La2SeF4 (R-3m, No. 166) | r2SCAN+rVV10 | density: 6.18 g/cm³ | energy above competing phases: -18 meV/atom | cohesive energy: 6.17 eV/atom
Ni2AcAs2 (I4/mmm, No. 139) | r²SCAN | density: 8.78 g/cm³ | cohesive energy: 4.56 eV/atom | states at Fermi level: 0.61 per eV per atom
(C3N3Cl3)(Cl2)2 (Cm) | r2SCAN+D4 | density: 2.06 g/cm³ | energy above competing phases: 129 meV/atom
Fe2VO4 (Imma) | r2SCAN+U+rVV10 | density: 5.04 g/cm³ | energy above competing phases: 9 meV/atom
Ac4NiMn3O12 (P4/m) | r2SCAN+U | density: 8.89 g/cm³ | energy above competing phases: -1 meV/atom | states at Fermi level: 0.06 per eV per atom
HfScAcBaO6 (R3, No. 146) | r²SCAN | density: 7.98 g/cm³ | energy above competing phases: 21 meV/atom | cohesive energy: 7.02 eV/atom
AgSrGe (Imm2, No. 44) | r²SCAN | density: 6.22 g/cm³ | cohesive energy: 3.35 eV/atom | states at Fermi level: 0.30 per eV per atom
rock salt rubidium fluoride (Fm-3m, No. 225) | r2SCAN+rVV10 | density: 3.98 g/cm³ | energy above competing phases: -546 meV/atom | cohesive energy: 3.78 eV/atom; vs measured: density = 3.844 g/cm³ (NaCl structure, 298 K, X-ray density, X-ray diffraction), cohesive energy = 3.54 eV per atom (NaCl structure)
LaPt3Ge2 (P6/mmm) | r²SCAN | density: 12.78 g/cm³ | energy above competing phases: 179 meV/atom | states at Fermi level: 0.73 per eV per atom
rubidium pentafluoroaluminate (Rb2AlF5) (P4/mmm, No. 123) | r2SCAN+rVV10 | density: 3.46 g/cm³ | energy above competing phases: 3 meV/atom | cohesive energy: 4.78 eV/atom
CaO6 (Fddd) | r²SCAN | density: 2.72 g/cm³ | cohesive energy: 3.48 eV/atom
Lu3O6B (P21/m, No. 11) | PBE | density: 8.05 g/cm³ | energy above competing phases: 44 meV/atom | cohesive energy: 6.99 eV/atom
Mn2VF6 (P42/mnm) | r²SCAN | density: 3.94 g/cm³ | cohesive energy: 4.76 eV/atom
TaMoCl7 (P42/mmc) | r2SCAN+rVV10 | density: 3.72 g/cm³ | energy above competing phases: 126 meV/atom | cohesive energy: 3.99 eV/atom
MnThH8 (Amm2, No. 38) | r²SCAN | density: 6.78 g/cm³ | energy above competing phases: 66 meV/atom | cohesive energy: 3.00 eV/atom | states at Fermi level: 0.08 per eV per atom
Pb6Rh3Ba (Cmcm, No. 63) | r²SCAN | density: 10.88 g/cm³ | energy above competing phases: -26 meV/atom | cohesive energy: 3.86 eV/atom | states at Fermi level: 0.42 per eV per atom
ReMnSr2O6 (I4/mmm, No. 139) | r²SCAN | density: 6.97 g/cm³ | cohesive energy: 5.63 eV/atom | states at Fermi level: 0.338 per eV per atom
wolframite-type MnMoO4 (P2/c) | r2SCAN+U | density: 5.20 g/cm³ | energy above competing phases: -69 meV/atom; vs measured: MnMoO4 (monoclinic, C2/m): density = 4.05 g/cm³ (298 K)
manganese difluoride (MnF2) (Fd-3m, No. 227) | r2SCAN+U | density: 1.60 g/cm³ | energy above competing phases: 234 meV/atom; vs measured: MnF2 (P42/mnm): density = 3.98 g/cm³ (given as specific gravity)
PbGd4O4Br (P42/mmc) | r2SCAN+rVV10 | density: 8.18 g/cm³ | cohesive energy: 6.29 eV/atom | states at Fermi level: 0.129 per eV per atom
S4Br8B2 (P1, No. 1) | r2SCAN+D4 | density: 2.89 g/cm³ | energy above competing phases: 40 meV/atom
V2TlF6 (C2/m, No. 12) | r2SCAN+U | density: 4.81 g/cm³ | energy above competing phases: -8 meV/atom | states at Fermi level: 0.21 per eV per atom
Heusler Ga2CoMn | r²SCAN | density: 8.15 g/cm³ | cohesive energy: 3.54 eV/atom | states at Fermi level: 0.31 per eV per atom
La2O2Se (P-3m1) | r²SCAN | density: 6.20 g/cm³ | energy above competing phases: -117 meV/atom | cohesive energy: 6.61 eV/atom